Simulation summary

| compound | symmetry | case | functional | formation energy with Fermi level in mid gap [eV] |
|---|---|---|---|---|
| BaCu$_{6}$Ge$_{2}$S$_{8}$ | Pbcm | Ba$_{Cu}$, site 8e at 0.44 0.59 0.55, in the growth that favours it most | r²SCAN with HSE06 band edges | 1.60 |